crystal	symmetry	case	theory	remark	result	lab value
WTaN<sub>2</sub>	P-6m2	(11-20) face, 8.7 Å film	GGA-PBEsol	-	mean distance to the nearest neighbour 2.110 Å; distance between the film's outermost nuclei 7.125 Å; shortest distance between two atoms 2.022 Å	-
Sn<sub>2</sub>Si<sub>4</sub>C<sub>5</sub>Ge	Cm	substitutional boron impurity at the silicon site (site 3 of 4), 25% B	r²SCAN	-	lattice constant a 17.42 Å; lattice constant b 3.171 Å; lattice constant c 5.841 Å; mean distance from the doped site to its 3 nearest neighbours 1.791 Å; change in volume per atom -6.427 %	-
TaRhO<sub>4</sub>	I4<sub>1</sub>md	(110) face, 7.1 Å film	r²SCAN	-	ionization energy 6.9 eV	-
Sn<sub>2</sub>ZrS<sub>6</sub>	C2/m	-	PBE+D3(BJ)	-	hole mass (harmonic mean over directions) 0.527 m_e	-
SnHfSi<sub>2</sub>O<sub>8</sub>	I-4m2	substitutional gallium impurity at the silicon site (site 1 of 2), 1 in 6	PW91	doubtful: it includes the strain energy of another functional's geometry	substitution energy 5.6 eV	-
Cd<sub>2</sub>SSe	P4/mmm	(110) face, 11.1 Å film	GGA-PBEsol	doubtful	density of states within about 0.2 eV of the Fermi level 0.099 states/eV per atom	-
Al<sub>2</sub>Fe<sub>4</sub>WV	P4/mmm	substitutional zinc impurity at the iron site, 1 in 16	GGA-PBEsol	-	lattice constant a 4.059 Å; lattice constant c 5.742 Å; mean distance from the doped site to its 8 nearest neighbours 2.535 Å; change in volume per atom 1.246 %	-
Ge<sub>2</sub>N<sub>2</sub>O	Imm2	(110) face, 8.8 Å film	HSE	-	electron affinity 4.7 eV	-
quartz-type GeO<sub>2</sub>	-	neutral germanium vacancy, 27-atom cell, Ge-rich	DFT-LDA	doubtful: it includes the strain energy of another functional's geometry	formation energy 11.9 eV	-
InPd<sub>2</sub>Lu<sub>2</sub>	P4/mbm	substitutional copper impurity at the palladium site, 12.5% Cu	GGA-PBEsol	-	lattice constant a 7.534 Å; lattice constant c 3.566 Å; mean distance from the doped site to its 9 nearest neighbours 2.853 Å; change in volume per atom -0.584 %	-
VTaTeSe<sub>7</sub>	P1	-	TPSS	doubtful: it includes the strain energy of another functional's geometry	energy of mixing from TaVTe8 and TaVSe8 in the P422 structure -0.053 meV/atom	-
YRbS<sub>2</sub>	R-3m	(11-20) face, 4.1 Å film	LAK	-	electron affinity 2.1 eV	-
GaInSb<sub>2</sub>	P3m1	(11-20) face, 6.7 Å film	GGA-PBE	-	ionization energy 4.7 eV	-
Cs7K5In2As6	Pm	-	rev-vdW-DF2	doubtful: it includes the strain energy of another functional's geometry	formation energy -0.4 eV/atom	-
Sc3InGa4N8	P1	-	GGA-PBE	doubtful: it includes the strain energy of another functional's geometry	energy of mixing from InGaN2 and ScGaN2 in the Cm structure 2.351 meV/atom	-
Sn<sub>2</sub>STe	Cm	-	GGA-PBEsol	-	volume 27 Å³/atom	-
GeSi<sub>9</sub>	Cm	-	GGA-PBE	-	lattice constant a 12.90 Å; lattice constant b 3.892 Å; lattice constant c 9.528 Å	-
Al<sub>3</sub>Ir	P6<sub>3</sub>/mmc	(11-20) face, 4.3 Å film	GGA-PBE	-	calculated band gap 0.0 eV	-
Au3AgIn	P3m1	Sn substituting for In, 1 in 6	MACE-MPA-0 (machine-learned potential)	-	substitution energy 0.1 eV	-
CdAg3	Pm-3m	-	vdW-DF-C09	doubtful	density of states within about 0.4 eV of the Fermi level 0.249 states/eV per atom; energy of mixing from Cd and Ag in the Fm-3m structure -65.38 meV/atom	-
Ge<sub>2</sub>Si<sub>5</sub>C	I-4	-	GGA-PBE	-	volume 18 Å³/atom	-
TiTaSi<sub>4</sub>	F222	-	GGA-PBE	-	density of states within about 0.2 eV of the Fermi level 0.255 states/eV per atom	-
Al<sub>2</sub>InSb<sub>3</sub>	P3m1	(11-20) face, 6.7 Å film	GGA-PBE	-	ionization energy 4.8 eV	-
WGeSi	I4mm	(100) surface, 4.9 Å film	GGA-PBE	-	surface energy 2.1 J/m2	-
AgYTe<sub>2</sub>	P-42<sub>1</sub>m	(100) face, 10.4 Å film	HSE06@PBE	-	calculated band gap 1.3 eV	-
α-MoSi<sub>2</sub>	I4/mmm	(001) face, 15.6 Å film	GGA-PBE	-	density of states within about 0.2 eV of the Fermi level 0.227 states/eV per atom	-
WVN<sub>2</sub>	Imm2	(100) face, 4.2 Å film	MACE-MPA-0 (machine-learned potential)	-	surface energy 2.0 J/m2	-
ZnCdTe<sub>2</sub>	P3m1	(11-20) face, 6.6 Å film	GGA-PBE	-	electron affinity 3.4 eV	-
Ga<sub>2</sub>InScO<sub>6</sub>	R3	-	HSE	-	calculated band gap 4.5 eV	-
rock salt LaSb	Fm-3m	neutral antimony vacancy, 32-atom cell	r²SCAN	-	density of states within about 0.4 eV of the Fermi level 0.295 states/eV per atom	-
fluorite-type CoSi2	Fm-3m	Pt substituting for Co, 1 in 8	GGA-PBEsol	-	density of states within about 0.4 eV of the Fermi level 0.305 states/eV per atom	-
hexagonal close-packed Al	-	(10-10) face, 14.8 Å film	WC	doubtful: it includes the strain energy of another functional's geometry	surface energy 0.9 J/m2	Al (fcc, Fm-3m): mean surface energy 1.1 J/m²